Calculated properties

single gold atom on free-standing monolayer 1H-MoS$_2$ with O in place of both S atoms of one column (saddle-point geometry for through-sheet diffusion) was studied in r2SCAN+rVV10, where its distance from the sheet's mid-plane equals 0.00 Å, its Bader charge of Au equals -0.18 e, its Hirshfeld moment of Au equals 0.07 μB, its net spin moment equals 1 μB, its shortest Au-S distance equals 2.35 Å and its shortest Au-Mo distance equals 2.43 Å.
Within r2SCAN+rVV10, one Ni atom on free-standing pristine monolayer 1H-WSe2, at 6% biaxial tension (at the transition state for passing through) is found to have a distance from the sheet's mid-plane of 0.00 Å, a Bader charge of Ni of 0.00 e, a Hirshfeld moment of Ni of 0.00 μB, a net spin moment of 0 μB, a shortest Ni-W distance of 2.32 Å and a shortest Ni-Se distance of 2.59 Å.
Within r2SCAN+rVV10, one Al atom on free-standing monolayer 1H-MoS2 with O in place of both S atoms of one column (at the transition state for passing through) is found to have a distance from the sheet's mid-plane of 0.97 Å, a Bader charge of Al of 2.42 e, a Hirshfeld moment of Al of 0.09 μB, a net spin moment of 1 μB, a shortest Al-O distance of 1.70 Å and a shortest Al-S distance of 2.38 Å.
Within r2SCAN+rVV10, single W atom on suspended h-BN monolayer with a tetravacancy centred on one N whose 6 edge atoms are substituted by O (relaxed adsorption geometry) (remark: this method missed its lab check) is found to have a distance from the sheet's mid-plane of 1.79 Å.
Within rev-vdW-DF2, single Re atom on freestanding pristine monolayer TaS$_2$ in the 1H phase (saddle-point geometry for through-sheet diffusion) is found to have a distance from the sheet's mid-plane of 0.26 Å, a Bader charge of Re of 0.35 e, a Hirshfeld moment of Re of 0.00 μB, a net spin moment of 0 μB, a shortest Re-S distance of 2.31 Å and a shortest Re-Ta distance of 2.47 Å.
Within r2SCAN+rVV10, one Ag atom on free-standing pristine monolayer 1H-MoSe2 (at the transition state for passing through) is found to have a distance from the sheet's mid-plane of 0.00 Å, a Bader charge of Ag of 0.10 e, a Hirshfeld moment of Ag of 0.03 μB, a net spin moment of 1 μB, a shortest Ag-Se distance of 2.50 Å and a shortest Ag-Mo distance of 2.54 Å.
single Cs atom on free-standing pristine h-BN monolayer (relaxed adsorption geometry) was studied in r2SCAN+rVV10 (remark: this method missed its lab check), where its distance from the sheet's mid-plane equals 3.41 Å.
Within r2SCAN+rVV10, Re adatom on free-standing graphene with a 21.8° tilt grain boundary of pentagon-heptagon pairs (relaxed adsorption geometry) (remark: this method missed its lab check) is found to have a distance from the sheet's mid-plane of 2.22 Å.
Within r2SCAN+rVV10, single Nb atom on free-standing graphene with a six-atom vacancy (one ring removed) whose 6 edge atoms are each terminated by one H (relaxed adsorption geometry) (remark: this method missed its lab check) is found to have a distance from the sheet's mid-plane of 1.74 Å.
one K atom on free-standing pristine monolayer 1T-HfSe2 (at the transition state for passing through) was studied in r2SCAN+rVV10, where its distance from the sheet's mid-plane equals 0.65 Å, its Bader charge of K equals 0.71 e, its shortest K-Hf distance equals 2.78 Å, its shortest K-Se distance equals 2.80 Å and its deformation energy of the sheet equals 4.24 eV.
Within r2SCAN+rVV10, one Rh atom on free-standing monolayer h-BN with a single B vacancy whose 3 rim atoms are replaced by O (relaxed adsorption geometry) (remark: this method missed its lab check) is found to have a distance from the sheet's mid-plane of 1.72 Å.
one Ne atom on free-standing monolayer h-BN with a six-atom hole (one ring) whose 6 rim atoms each carry one H (TS geometry for crossing the membrane) was studied in r2SCAN+rVV10, where its distance from the sheet's mid-plane equals 0.11 Å, its lateral distance from the defect's centre equals 0.13 Å, its Bader charge of Ne equals -0.04 e, its shortest distance from the guest Ne to the sheet's H equals 1.95 Å, its widening of the opening (mean in-plane move of the nearest atoms away from the guest) equals 0.08 Å and its largest displacement of an atom of the sheet equals 1.19 Å.
Within r2SCAN+rVV10, single Mo atom on freestanding pristine monolayer 1T-HfS$_2$ (relaxed adsorption geometry) (remark: this method missed its lab check) is found to have a distance from the sheet's mid-plane of 2.19 Å.
one Ir atom on free-standing graphene with a Stone-Wales defect (at the transition state for passing through) was studied in r2SCAN+rVV10 (remark: the atom heals the defect; the highest hop lies on one face, not in the crossing), where its distance from the sheet's mid-plane equals 1.52 Å, its Bader charge of Ir equals 0.39 e, its Hirshfeld moment of Ir equals 0.65 μB, its net spin moment equals 1 μB, its shortest Ir-C distance equals 1.90 Å and its deformation energy of the sheet equals 6.36 eV.
Within r2SCAN+rVV10, a single aluminum atom on free-standing graphene with a V2(555-777) defect (saddle-point geometry for through-sheet diffusion) is found to have a distance from the sheet's mid-plane of 0.74 Å, a Bader charge of Al of 2.27 e, a Hirshfeld moment of Al of 0.00 μB, a net spin moment of 0 μB, a shortest Al-C distance of 1.85 Å and a deformation energy of the sheet of 8.31 eV.
Within r2SCAN+rVV10, one Y atom on free-standing monolayer h-BN with a divacancy (where it lands) (remark: this method missed its lab check) is found to have a distance from the sheet's mid-plane of 1.55 Å.
Within r2SCAN+rVV10, one Li atom on free-standing single-layer h-BN with one missing B atom, under 2% biaxial tensile strain (relaxed adsorption geometry) (remark: this method missed its lab check) is found to have a distance from the sheet's mid-plane of 1.24 Å.
Within r2SCAN+rVV10, 1T-HfSe$_2$ monolayer, free-standing, with adjacent upper-face and lower-face Se vacancies at minimum separation and one Fe atom (relaxed adsorption geometry) (remark: this method missed its lab check) is found to have a distance from the sheet's mid-plane of 1.25 Å.
Within r2SCAN+rVV10, single Ni atom on freestanding pristine graphene (relaxed adsorption geometry) (remark: this method missed its lab check) is found to have a distance from the sheet's mid-plane of 1.52 Å.
Within r2SCAN+rVV10, Rh adatom on freestanding 1H-MoS$_2$ (monolayer) with one Mo atom substituted by Nb (saddle-point geometry for through-sheet diffusion) is found to have a distance from the sheet's mid-plane of 0.35 Å, a Bader charge of Rh of 0.07 e, a Hirshfeld moment of Rh of 0.00 μB, a net spin moment of 0 μB, a shortest Rh-S distance of 2.24 Å and a shortest Rh-Mo distance of 2.32 Å.
one Pt adatom on free-standing monolayer 1H-MoS$_2$ with a 21.8° pentagon-heptagon tilt boundary containing Mo-Mo bonds (saddle-point geometry for through-sheet diffusion) was studied in r2SCAN+rVV10, where its distance from the sheet's mid-plane equals 0.13 Å, its Bader charge of Pt equals -0.42 e, its Hirshfeld moment of Pt equals 0.00 μB, its net spin moment equals 0 μB, its shortest Pt-S distance equals 2.37 Å and its shortest Pt-Mo distance equals 2.48 Å.
one Ne atom on free-standing pristine monolayer 1H-MoS2 (in its physisorption well) was studied in r2SCAN+rVV10, where its distance from the sheet's mid-plane equals 4.49 Å, its Bader charge of Ne equals -0.01 e, its shortest distance from the guest Ne to the sheet's S equals 3.45 Å, its largest displacement of an atom of the sheet equals 0.00 Å and its net spin moment equals 0.00 μB.
Bi adatom on free-standing graphene with a 21.8° tilt grain boundary of pentagon-heptagon pairs (relaxed adsorption geometry) was studied in r2SCAN+rVV10 (remark: this method missed its lab check), where its distance from the sheet's mid-plane equals 3.60 Å.
an isolated Ti atom on unsupported graphene with a divacancy whose rim has 4 C sites occupied by O (at the lowest-energy site) was studied in r2SCAN+rVV10 (remark: a lower state that displaces an atom of the sheet isn't counted), where its distance from the sheet's mid-plane equals 0.01 Å, its Bader charge of Ti equals 1.94 e, its Hirshfeld moment of Ti equals 0.00 μB, its net spin moment equals 0 μB, its shortest Ti-O distance equals 1.90 Å and its shortest Ti-C distance equals 1.94 Å.
Within r2SCAN+rVV10, an isolated In atom on suspended single-layer h-BN containing a hexavacancy (one hexagonal ring removed) (relaxed adsorption geometry) (remark: this method missed its lab check) is found to have a distance from the sheet's mid-plane of 0.03 Å.
one Ta atom on free-standing pristine monolayer 1T-HfSe2 (where it lands) was studied in r2SCAN+rVV10 (remark: this method missed its lab check), where its distance from the sheet's mid-plane equals 2.27 Å.
Within r2SCAN+rVV10, one Ca atom on free-standing monolayer 1H-MoS2 with a vacancy of one Mo and all its six S neighbours (where it lands) (remark: this method missed its lab check) is found to have a distance from the sheet's mid-plane of 1.46 Å.
Within r2SCAN+rVV10, one Cr atom on free-standing monolayer 1H-MoSe2 with a vacancy of one Mo and all its six Se neighbours (where it lands) (remark: this method missed its lab check) is found to have a distance from the sheet's mid-plane of 0.03 Å.
one Cu atom on free-standing monolayer 1T-HfSe2 with two Se vacancies, one in each face and as close as they can be (at the transition state for passing through) was studied in r2SCAN+rVV10, where its distance from the sheet's mid-plane equals 0.40 Å, its Bader charge of Cu equals -0.52 e, its shortest Cu-Hf distance equals 2.57 Å and its deformation energy of the sheet equals 0.10 eV.
Within r2SCAN+rVV10, single Hf atom on freestanding pristine monolayer WSe$_2$ in the 1H phase (saddle-point geometry for through-sheet diffusion) (remark: the highest hop lies on one face, not in the crossing) is found to have a distance from the sheet's mid-plane of 3.08 Å, a Bader charge of Hf of 1.11 e, a Hirshfeld moment of Hf of 1.36 μB, a net spin moment of 2 μB, a shortest Hf-Se distance of 2.48 Å and a shortest Hf-W distance of 3.07 Å.
one Cr atom on free-standing monolayer h-BN with a four-atom hole (one N and its three neighbours) (where it lands) was studied in r2SCAN+rVV10 (remark: this method missed its lab check), where its distance from the sheet's mid-plane equals 0.01 Å.
Within r2SCAN+rVV10, Mn (single atom) / free-standing 1L h-BN with divacancy (relaxed adsorption geometry) (remark: this method missed its lab check) is found to have a distance from the sheet's mid-plane of 0.47 Å.